DFT results

1. BaAgPb in P$\bar{6}$m2, no. 187: r2SCAN formation energy -0.51 eV per atom
2. Cs$_{3}$Sn$_{3}$Bi in R3m, no. 160: r2SCAN+rVV10 formation energy -0.38 eV per atom
3. CaLa$_{2}$GeO$_{6}$ in P2$_{1}$/c, no. 14: PBE formation energy -2.84 eV per atom
4. YBi$_{2}$O$_{4}$Cl in P4/mmm, no. 123: PBE formation energy -2.03 eV per atom